Simulation summary

r2SCAN+rVV10 predicts that Ru(EtCp)2 adsorbed on bare GaN(10-10) (intact molecule, surface coverage 0.55 nm^-2) (remark: partly dissociated, with a bond stretched by over 18%) has a Bader charge on the adsorbate (net, positive for electron loss) of 0.24 e and an adsorption-induced change in vacuum level, ΔE_vac of -0.77 eV.

HSE06-D3(BJ) predicts that the band of the N-H stretch of hydrogen-bonded NH bonded to three Al (one mode per cell) at the reacting site after the step O-H* + HfCl4 → O-HfCl3* + HCl on OH/H-terminated AlN(10-10) (one OH on each surface Al, one H on each surface N) (cell area 0.9 nm²) (remark: not checked against measurements; this method's intensities are noisy here, and weak ones by twofold or more; the product may have lower forms) has an integrated IR absorption intensity per cell, polarised along the surface normal of 31 km/mol.

HSE06 on r2SCAN geometries gives InAlP2 (P-4m2) with O on 6.25% of the P sites (1.4×10²¹ cm⁻³) (ordered alloy, periodic array of neutral dopants, at the undoped r2SCAN lattice, no spin-orbit coupling) (remark: not checked against measurements) a folding-corrected conduction band slope dE/dk relative to the undoped band's, at the energy one electron per dopant would fill up to of 0.78, an unfolded CB spectral weight at E_F assuming 1 e⁻ per dopant of 64 %, an O contribution to the conduction band at the energy reached by filling it with one electron per dopant of 2.1 % and a projected weight of the undoped conduction band on the atom to be replaced, at the level one electron per dopant would reach of 2.2 %.

r2SCAN+rVV10 gives the band of the O-H stretch of hydrogen-bonded OH bonded to Ta (one mode per cell) at the reacting site before the step Ta-O-H* + HfCl4 → Ta-O-HfCl3* + HCl (earlier: TaCl5 binds at O-H and loses Cl as HCl, then H2O replaces the grafted group's Cl with OH, releasing HCl (four times)) on SiO2(101) (α-cristobalite, 4.9 single silanols/nm²) (cell area 1.6 nm²) an average length of the stretching bonds of 0.977 angstrom, a bond-projected interatomic force constant in Cartesian coordinates of 41.3 eV/Å² and a HB length (H...O) of 1.76 angstrom.

PBEsol ΔSCF on r2SCAN+rVV10 geometries gives a surface Hf atom (bonded to 5 O, and to Cl of the adsorbate; 0.9 Å below the adsorbate-free surface's top heavy atom) beside intact adsorbed Si2Cl6 on bare (001) surface of monoclinic HfO2 (adsorbate coverage of 0.95 per nm²) (remark: its lab check passed, but had no case like this; the surface is metastable, as it has a lower form; at best metastable, as a reacted form is lower; less sure for a transition metal in a compound) a Hf 4f7/2 core-level shift with respect to the substrate line of 0.14 eV.

HSE06 ΔSCF on r2SCAN+rVV10 geometries gives a C atom (bonded to H, 2 C and Hf) of intact adsorbed HfCp(NMe2)3 on beta-Si3N4 (0001) (clean surface) (adsorbate coverage of 0.67 per nm²) (remark: its lab check passed, but had no case like this; the surface is metastable, as it has a lower form; partly dissociated, with a bond stretched by over 18%; at best metastable, as a reacted form is lower; less sure, as electrons probably drifted into a level that the hole pulls down) an E_B(C 1s) (adsorbate-free surface E_vac = 0, calibrated to one experimental line) of 289.86 eV.

HSE06 predicts that an As dangling bond (backed by one Al, one Ga and one In) with added S near the interface of Al2O3 on As-terminated In0.5Ga0.5As(001) (0.8 Å into the In0.5Ga0.5As from interface 2, the lower As-terminated (001) face of In0.5Ga0.5As against Al2O3) (remark: one site in one model; the passivant also bonds to other atoms) has a total spin magnetization in charge state +1 of 0.00 μB, a S–As bond length, the shortest bond of the S atom, in charge state +1 of 2.277 angstrom and a net atomic charge on the S atom from IAO population analysis, charge state +1 of -0.39 e.

r2SCAN predicts that an O atom (bonded to 2 Ga and 1 Zn; 3.85 Å from the defect) at an O vacancy holding one H (charge +1; as H on metal; the missing O was bonded to 3 Ga; nearest metals Ga at 1.8 Å, Ga at 1.8 Å, Ga at 3.3 Å, Ga at 3.4 Å and Ga at 3.4 Å) in In-Ga-Zn oxide (amorphous, 1:3:2 metal atomic ratio) (remark: not checked against measurements; a learned potential made the glass; without the cell's charged background, about 0.2 eV higher per unit of positive charge; with the core hole its sign may differ) has an O 1s BE shift (initial state only) vs. mean O BE of the defect-free film of 0.07 eV and a defect-induced initial-state shift in the O 1s binding energy of the same atom of -0.45 eV.

rev-vdW-DF2//r2SCAN+rVV10 predicts that the reaction H2O(g) → O(surface) + H2(g) on clean CoSi2(111) (Si-Co-Si trilayer at the surface) after uptake of 16.4 O/nm² (1.10 nm² surface cell) (remark: not checked against measurements; a rebuilt layer, which a real surface needn't reach; the slab may be too thin) has a mean differential reaction energy over the range from zero to this coverage of -1.58 eV.

a mean-field microkinetic model on optB88-vdW//rev-vdW-DF2 (worse than guessing on published processes) predicts that thermal ALD of Pt on Pt(111) from Pt(acac)2, then NH3, then H2 (doses: 10 Pa for 2 s then 100 Pa for 10 s then 100 Pa for 10 s, with 5 s purges, acac: acetylacetonate) (remark: this model missed its lab check; the model has no sink for the precursor's carbon, so any that stays limits growth; self-limited growth) has a net Pt atom uptake per ALD cycle at 300 °C of 4.6 atoms/nm².

TASK predicts that N on C's site with added H near the interface of nitrided SiO2 on the polar faces of 4H-SiC (1.4 Å into 4H-SiC from interface 1, Si face (0001) of 4H-SiC against nitrided SiO2) (remark: one site in one model; one charge is only metastable; the same calculation in HSE06 missed its lab check) has a defect level (-1/-2) above E_V of 4H-SiC of 3.44 eV.

PW6B95-D3(BJ)//ωB97X-D3(BJ) predicts that the entrance-channel complex of the gas-phase RhH(CO)3 + H2S → RhH2(SH)(CO)3 oxidative addition (total electron spin 0) (remark: not checked against measurements) has a relative enthalpy ΔH at 298 K (isolated reactants taken as zero) of -18.8 kJ/mol.

r2SCAN+rVV10 gives the band of the bend of SiH bonded to two Si and Sn (the higher in wavenumber of 2 such; one mode per cell) at the reacting site after the step H* + H* → H2(g) (at neighbouring atoms of two dimers in one row (Si-H and Sn-H)) on Si(001)-(2×1):H surface (cell area 2.4 nm²) (remark: the product may have lower forms) a harmonic frequency of 627 cm^-1 and a harmonic frequency with H replaced by D of 463 cm^-1.

r2SCAN+rVV10 predicts that the reaction Ge-Se + HBr → Ge-Br + H-Se of one molecule with one Ge-Se bond in amorphous GeSe2 (at one 2.5 Å bond picked for a low transition state, with the attacked Ge bonded to 3 Se, and the leaving Se to 2 Ge at an angle of 93° to the bond, at the transition state) (remark: a learned potential made the glass) has an imaginary normal-mode frequency with the remainder of the glass matrix immobilized of 40 cm^-1, a d(Ge–Se) between the attacked and leaving atoms of 3.18 angstrom, a d(Ge–Br) between the attacked atom and the Br from the molecule of 3.28 angstrom, a d(Br_molecule–H_transferred) of 1.67 angstrom and a r(leaving Se···transferred H) of 1.76 angstrom.

B2GP-PLYP-D3(BJ)//ωB97X-D3(BJ) gives the gas-phase dissociative electron attachment e⁻ + V(vinyl)4 → V(vinyl)3⁻ (rearranged) + C2H3 (remark: not checked against measurements) a 0 K thermochemical limit for the reaction of 1.34 eV.

PBEsol on HSE06 geometries predicts that Zr-site Ir (Ir_Zr) in monoclinic ZrO2 (charge -2, spin 1/2, about C1 symmetry, nucleus: Zr with 7 O at 2.06 to 2.29 Å and 1 Ir at 2.83 Å, 2.83 Å from the atom with the most spin) (remark: this charge is never the stable one) has a Voronoi spin population of the atom of -0.005 electrons.